Calculated properties

Task: estimate the DFT-PBE result for GaAl$_2$P$_3$ in No. 9.
Answer: m$_h$* (harmonic average over directions) 0.301 m_0

Q: What does vdW-DF-cx give for Cd$_2$ZnS$_3$ in No. 156?
A: The m$_h$* (harmonic average over directions) is 0.313 m_0.

Q: What does DFT-PBE give for SnSi3 in P-4m2 (+1% biaxial strain in the (110) plane) (remark: doubtful: the gap is so narrow that the bands may be inverted)?
A: The m$_h$* (harmonic average over directions) is 0.142 m_0.

Task: estimate the DFT-PBEsol result for ellisite (Tl$_3$AsS$_3$).
Answer: m$_h$* (harmonic average over directions) 0.368 m_0

Q: What does DFT-r2SCAN give for Li$_4$GeCO$_6$ in No. 5 (at 12 GPa)?
A: The m$_h$* (harmonic average over directions) is 1.643 m_0.

Q: What does rev-vdW-DF2 give for MgGeO$_2$ in No. 12 (at 5 GPa)?
A: The m$_h$* (harmonic average over directions) is 0.631 m_0.

Q: What does PBE+D3(BJ) give for PbSiBr$_6$ in No. 5?
A: The m$_h$* (harmonic average over directions) is 1.536 m_0.

Task: estimate the DFT-PBEsol result for LiAg$_3$O$_2$ in No. 72.
Answer: m$_h$* (harmonic average over directions) 0.489 m_0

Q: What does DFT-PBE give for Cd$_3$ZnSSe$_3$ in No. 8 (+1% biaxial strain in the (001) plane)?
A: The m$_h$* (harmonic average over directions) is 0.205 m_0, the E$_{strained}$ − E$_{unstrained}$ is 1.074 meV atom⁻¹ and the mean in-plane normal stress in the tension-positive convention is 0.645 GPa.

Task: estimate the AM05 result for LaTeCl in P4/nmm (-1.2% uniaxial strain along [110]).
Answer: m$_h$* (harmonic average over directions) 0.438 m_0

Q: What does PBE+D4 give for AgCd$_2$AlTe$_4$ in No. 38 (remark: doubtful: the gap is so narrow that the bands may be inverted)?
A: The m$_h$* (harmonic average over directions) is 0.166 m_0.

Task: estimate the WC result for TaNbV$_2$O$_{10}$ in No. 6 (+0.5% biaxial strain in the (100) plane).
Answer: m$_h$* (harmonic average over directions) 3.944 m_0

Task: estimate the DFT-PBEsol result for LaN$_3$O$_6$ in No. 160 (-3.6% biaxial strain in the (0001) plane) (remark: doubtful).
Answer: m$_h$* (harmonic average over directions) 2.176 m_0

Task: estimate the DFT-PBEsol result for calcite LuBO$_3$ in No. 167 (-2% biaxial strain in the (0001) plane).
Answer: m$_h$* (harmonic average over directions) 1.248 m_0, E$_{strained}$ − E$_{unstrained}$ 8.256 meV atom⁻¹ and mean in-plane normal stress in the tension-positive convention -5.680 GPa

Task: estimate the r2SCAN+rVV10 result for barium monoferrite (BaFe$_2$S$_4$) (+1.6% biaxial strain in the (001) plane).
Answer: m$_h$* (harmonic average over directions) 2.092 m_0 and maximum local spin moment 3.255 μ_B

Task: estimate the BLYP result for GeZrO$_4$ in No. 115 (remark: doubtful).
Answer: m$_h$* (harmonic average over directions) 1.690 m_0